Calculated properties

r²SCAN run on InGaZnO₄ in the amorphous phase, H atom (neighbours Zn at 1.65 Å (which has 3 O), In at 2.02 Å (5 O); nearest O at 2.51 and 2.53 Å; H at 1.91 Å) with the most spin in its sphere at an O vacancy holding two H (charge +1; as two H on metals; the missing O was bonded to 3 In and 1 Zn; nearest metals Zn at 1.7 Å, In at 2.3 Å, In at 2.3 Å, In at 2.5 Å and Zn at 3.0 Å) (remark: a learned potential made the glass; the structure isn't a minimum in HSE06; this form is never the stable one in HSE06) finished: isotropic ¹H hyperfine coupling = 639 MHz, principal ¹H hyperfine value (smallest in size) = 637 MHz, principal ¹H hyperfine value (middle in size) = 638 MHz, principal ¹H hyperfine value (largest in size) = 643 MHz
B3LYP-D4/C-PCM run on intermediate in the aqueous oxidation of the Si-Si bond of SiH(SiH3)2-SiH3 (a cluster model of silicon) by H2O2 with NH3, 3 further explicit waters, etchant at 1 mol/L, its parts already together, multistep oxidation; at this point: with the bond whole finished: Si-Si distance (bond to the leaving group) = 2.367 Å
DD-PBE0 on HSE06 geometries run on monoclinic ZrO2 (space group P21/c), Si on Zr's site, charge +1, spin 1/2, about C1 symmetry, nucleus: O with 1 Si at 1.62 Å and 2 Zr at 2.17 to 2.19 Å, 2.73 Å from the atom with the most spin finished: isotropic ¹⁷O hyperfine coupling a = -5.56 MHz, axial ¹⁷O hyperfine coupling b (A∥ = a + 2b) = -3.12 MHz, quadrupole coupling eQVzz/h of ¹⁷O = -2.72 MHz, net spin on the atom (in its Voronoi cell) = 0.016 electrons
HSE06 run on beta-trisilicon tetranitride, carbon replacing silicon, charge -1, spin 1/2, about C1 symmetry, nucleus: N with 1 C at 1.44 Å and 2 Si at 1.75 to 1.76 Å, 1.44 Å from the atom with the most spin (remark: this charge is never the stable one) finished: net p spin on the atom (in its PAW sphere) = 0.014 electrons
PBEsol on rescaled r²SCAN geometries run on rhodium aluminide (RhAl) (space group Pm3̄m, #221), unsupported (110) film with a thickness of 0.63 nm, made, 3 atomic planes, ordered array of 8 N adatoms per nm² on the upper surface (remark: not checked against measurements) finished: adsorption energy per N atom (against ½ N2, negative if bound, without zero-point energy) = 0.68 eV
RPBE ΔSCF on r²SCAN+rVV10 geometries run on uncovered (111) face of copper, C atom (bonded to H, O and 2 C) of intact adsorbed iPrOH, adsorbed at an areal density of 1.14/nm² (remark: not checked against measurements) finished: core-level C 1s binding-energy shift (relative to C bonded to H, O and 2 C in gaseous iPrOH, after adding the adsorbate-free surface's work function) = -1.15 eV
PBE0-D3(BJ) run on gas-phase reaction BH3(OH2) → BH3 + H2O finished: B-O distance to the leaving ligand in the reactant = 1.691 Å, total Wiberg-Mayer bond order to the leaving ligand = 0.56, relaxed force constant of the bond that breaks = 99 N/m, Bader charge on the leaving ligand in the reactant = 0.06 e, electronic dissociation energy to unrelaxed fragments = 111 kJ/mol
HSE06 on r²SCAN+rVV10 geometries run on polar orthorhombic (Pca21) HfO₂ with Nb on 6.25% of the cation sites and N on 3.12% of the anion sites, cell relaxed to zero stress, single Hf₃₀Nb₂O₆₂N₂ SQS, all units switched together via the tetragonal structure (remark: the tetragonal structure is distorted) finished: calculated band gap (at the transition state) = 4.80 eV
PBEsol on r²SCAN+rVV10 geometries run on perovskite SrTiO3 with 2 Ca for Sr in 8 formula units, one quasi-random cell, stress-free, space group Pmm2, pseudocubic axes a ≤ b ≤ c (remark: this method missed its lab check) finished: optical permittivity along a = 6.25, optical permittivity along b = 6.23, optical permittivity along c = 5.97
ωB97M-V/SMD//B3LYP-D4 run on NH₃ + Si(OH)₃(NHSiH₃) reaction yielding SiH₃(NH₂) + Si(OH)₃(NH₂) in water, 1 mol dm⁻³ in pure water, undissociated forms, no explicit solvent (remark: checked against only a few measurements) finished: Gibbs energy of reaction at 25 °C = 6.9 kJ/mol, electronic energy of reaction = 13.9 kJ/mol
r²SCAN + dilute-defect thermodynamics run on purple gold (AuAl₂) (space group Fm3̄m, #225), 0.2 at% Al above stoichiometry (remark: this method missed its lab check on diffusion in compounds; a lower path may exist) finished: effective activation energy at 300 °C of diffusion by the divacancy, formation plus migration = 4.21 eV
PBE0-D3(BJ)/SMD//B3LYP-D4 run on aqueous cleavage of the Si-O bond of Si(CH2Cl)(OH)2-OSiH3 (a cluster model of a low-k film or a silane's monolayer) by F⁻, plus 3 explicit H2O, etchant conc. 1 M, proceeding associatively (remark: this method missed its lab check) finished: Gibbs energy barrier at 25 °C (largest rise from the reactants or any minimum reached first) = 63.8 kJ/mol, log10 of the Eyring rate per bond in s⁻¹ (25 °C, 1 mol/L of etchant) = 1.6
rev-vdW-DF2 run on clean Ru(0001) single-crystal surface, ordered monolayer of the alkyne C14H26 (R-C≡CH → RCC* + ½ H2, R = dodecyl), molecules packed at 3.97 per nm², 1 to a cell (remark: this kind of calculation missed its lab check; such changes were mostly too negative) finished: change in work function on coating = -1.28 eV
DD-PBE0 on HSE06 geometries run on quartz (silicon dioxide) (space group P3₂21, #154), oxygen vacancy next to tin replacing silicon, charge -1, spin 1/2, about C1 symmetry, nucleus: O with 2 Si at 1.60 to 1.64 Å, 3.5 Å from the atom with the most spin finished: isotropic ¹⁷O hyperfine coupling a = -30.5 MHz, axial ¹⁷O hyperfine coupling b (A∥ = a + 2b) = -2.11 MHz, quadrupole coupling eQVzz/h of ¹⁷O = -5.51 MHz, net spin on the atom (in its Voronoi cell) = 0.013 electrons
harmonic transition-state theory on RPBE//rev-vdW-DF2 run on dissociation step *CCN → *CN + *C on the (211) facet of Rh finished: log10 of the forward rate constant in s⁻¹ (200 °C) = 4.0, log10 of the forward rate constant in s⁻¹ (300 °C) = 5.5, log10 of the forward rate constant in s⁻¹ (400 °C) = 6.6, log10 of the backward rate constant in s⁻¹ (300 °C, per site at unit coverages) = -3.1
r²SCAN ΔSCF on r²SCAN+rVV10 geometries run on uncovered (111) face of iridium, C atom (in C5H5; bonded to H and 2 C, and to Ir of the surface; C-C 1.43 to 1.49 Å, C-surface Ir 2.18 Å; one of 4 alike) of the adsorbed product of the step RuCp2 → Ru(C5H5)* + C5H5*, adsorbed at an areal density of 0.98/nm² (remark: its lab check passed, but had no case like this; the product may have lower forms) finished: core-level C 1s binding energy (from the Fermi level, calibrated to one measured line) = 284.31 eV